Si2H6 adsorbed on the (0001) face of β-Si3N4 carrying 6.0 × 10¹⁴ cm⁻² OH and 6.0 × 10¹⁴ cm⁻² NH, not dissociated, surface concentration 0.67E14 cm-2
functional: r²SCAN+rVV10
remark: the surface is metastable, as it has a lower form; some Bader basins are ill defined
net atoms-in-molecules (Bader) charge on the adsorbate: 0.03 e